{"formula": "amorphous GaZnO_x (Ga/Zn = 1/5)", "case": "H atom (neighbours Zn at 1.68 Å (which has 3 O), Zn at 1.83 Å (4 O); nearest O at 2.45 and 2.61 Å) at interstitial H (charge 0; as H on metal; nearest metals Zn at 1.7 Å, Zn at 1.8 Å, Zn at 3.0 Å, Zn at 3.1 Å and Zn at 3.3 Å)", "xc": "LAK on r2SCAN geometries", "remark": "a learned potential made the glass; this form is never the stable one in HSE06", "s-orbital spin population in the atom's PAW sphere [electrons]": 0.122}